Calculated properties

Formula & Symmetry & System & experiment & Method & Remark & Result \\
\hline
PtNiSi2 (platinum nickel silicide) & No. 31 & under biaxial strain of -2.4% in the (001) plane & - & PET-OMat-S (machine-learned potential) & - & energy difference ΔE with respect to the unstrained lattice 13.01 meV per atom; half-trace of the in-plane stress tensor (compression negative) -6.323 GPa \\
Cd2ZnTe3 & Cmc21 & +1% biaxial strain in the (010) plane & - & DFT (PBEsol) & - & longest Zn–neighbour distance in the first coordination sphere 2.674 Å; out-of-plane strain normal to (010) -0.934 % \\
AsMn2SbO6 & No. 160 & - & - & DFT (PBEsol) & - & density of states N(E) averaged over approximately E_F ± 0.2 eV 0.148 states/eV per atom; spin polarization P close to the Fermi level 100 %; maximum spin magnetic moment on a single atom 3.697 μB \\
tin(II) bromide & No. 62 & under biaxial strain of -3.6% in the (001) plane & - & GLLB-SC & - & hole conductivity effective mass (directional harmonic mean) 1.079 m₀ \\
GaAlSb2 (gallium aluminum antimonide) & No. 8 & - & Al0.5Ga0.5Sb (alloy, F-43m): Knoop hardness = 335 kgf/mm², or 3.29 GPa (polycrystal) & PET-OMat-S+D3(BJ) (machine-learned potential) & - & G_VRH 29.38 GPa; VRH Young's modulus 73.74 GPa; Poisson's ratio (Voigt–Reuss–Hill average) 0.255; H_V (empirical estimate) 4.436 GPa; polycrystalline P-wave velocity 4.282 km/s; polycrystalline transverse sound velocity 2.456 km/s \\
Ag-Cu-Sn compound Ag3Cu9Sn4 & No. 6 & uniaxial [001] strain of +3% & - & DFT (PBE) & - & theoretical E_gap 0.0 eV \\
SnSi11 (tin silicide) & No. 146 & - & - & DFT-LDA & doubtful: the gap is so narrow that the bands may be inverted & hole conductivity effective mass (directional harmonic mean) 0.248 m₀ \\
Ta-W-Mo compound TaW3Mo3 & No. 8 & under biaxial strain of +1% in the (001) plane & - & r2SCAN meta-GGA & - & theoretical E_gap 0.0 eV \\
Al6AsSb5 & No. 8 & - & - & PBE+D3 & - & volume per atom 29 Å³/atom \\
Hg2SSe & P-4m2 & +1% uniaxial strain along [001], other dimensions held & - & DFT (PBE) & - & lowest zone-centre optic mode frequency (negative when imaginary) 20.55 cm^-1 \\
In3AlP4 (indium aluminum phosphide) & No. 38 & uniaxial [010] strain of +2% & - & DFT (PBE) & - & volume per atom 25 Å³/atom \\
Hf-Zr-Ni-Sn compound HfZrNi2Sn2 & No. 160 & uniaxial [0001] strain of +2% & - & DFT-LDA & - & average electron effective mass 0.52 m₀ \\
SiO2 & P6422 & +0.8% biaxial strain in the (0001) plane & - & PET-MAD-S 1.6 (machine-learned potential) & - & energy difference ΔE with respect to the unstrained lattice 0.776 meV per atom; half-trace of the in-plane stress tensor (compression negative) 1.139 GPa \\
ZnH2O2 & - & atomically thin sheet & - & PBEsol+U & - & lowest zone-centre optic mode frequency (negative when imaginary) 234.9 cm^-1 \\
ZrNbO4 (zirconium niobium oxide) & No. 123 & - & - & r2SCAN meta-GGA & - & formation energy -3.1 eV/atom \\
Sn3SiGe4 & No. 38 & uniaxial [001] strain of -0.8% & - & PET-OMAD-S (machine-learned potential) & - & volume per atom 27 Å³/atom \\